DFT results

InTm$_{2}$ (space group No. 140) by r²SCAN => density 8.77 g/cm³, energy above the convex hull of competing phases 110 meV atom⁻¹, N(E$_{F}$) 0.89 per eV per atom
(P4N4Br8)(Br2)2 (space group P-1) by r2SCAN+D4 => density 3.35 g/cm³, energy above the convex hull of competing phases 50 meV atom⁻¹
ordered Ba$_{0.5}$Ca$_{1.5}$Cu (space group No. 6) by r²SCAN => density 3.14 g/cm³, energy above the convex hull of competing phases 33 meV atom⁻¹, atomization energy per atom 2.72 eV per atom, N(E$_{F}$) 0.85 per eV per atom
MgAc$_{2}$Sb$_{4}$ (space group No. 49) by r2SCAN+rVV10 => density 7.01 g/cm³, energy above the convex hull of competing phases 27 meV atom⁻¹, atomization energy per atom 3.90 eV per atom, N(E$_{F}$) 0.31 per eV per atom
GdTaO4 (space group P2/c) by r²SCAN => density 8.81 g/cm³, energy above the convex hull of competing phases -63 meV atom⁻¹, atomization energy per atom 7.40 eV per atom
ordered Cd$_{0.5}$Zn$_{0.5}$Se (space group No. 115) by r²SCAN => density 5.44 g/cm³, energy above the convex hull of competing phases 15 meV atom⁻¹, atomization energy per atom 2.69 eV per atom
Y$_{2}$C$_{6}$Sb (space group No. 164) by r2SCAN+rVV10 => density 4.85 g/cm³, energy above the convex hull of competing phases 81 meV atom⁻¹, atomization energy per atom 6.79 eV per atom, N(E$_{F}$) 0.20 per eV per atom
RhRuMgH$_{5}$ (space group No. 99) by r²SCAN => density 5.61 g/cm³, atomization energy per atom 3.22 eV per atom, N(E$_{F}$) 0.215 per eV per atom